Within hybrid DFT (HSE06), syngenite (K2Ca(SO4)2·H2O) is found to have a computed E_g^dir of 7.60 eV.